First-principles data

| crystal | system | functional | remark | energy relative to the average of the two neighboring charge states (positive if this form is never stable) [eV] |
|---|---|---|---|---|
| amorphous Ga-Zn-O with Ga:Zn = 1:2 | O vacancy (charge +1; the missing O was bonded to 1 Ga and 2 Zn; nearest metals Ga at 1.9 Å, Zn at 2.2 Å, Zn at 2.3 Å, Zn at 3.3 Å and Zn at 3.4 Å) | hybrid DFT (HSE06) | not checked against measurements; a learned potential made the glass | 0.44 |